Simulation summary

| compound | space group | case | theory | result |
|---|---|---|---|---|
| VMoGeSi$_{3}$ | Amm2, orthorhombic | at 1.5 GPa | DFT (PBEsol) | average volume per atom 13.2 A^3/atom |
| IrCo3GeSi3 | Pm | on the lattice of IrPt3GeSi3 | DFT (PBEsol) | electronic density of states near the Fermi level (within about 0.2 eV) 0.749 states/eV per atom |